Computed values

Formula	Case	Functional	Remark	QCC C_Q for In-115 [MHz]
amorphous InGaZnO4 (cooled at 270 K/ps)	In atom (bonded to 6 O at 2.11 to 2.28 Å), defect-free, quenched sample 8	r2SCAN with semicore states	such values missed their lab check, which had only other elements; a learned potential made the glass	-181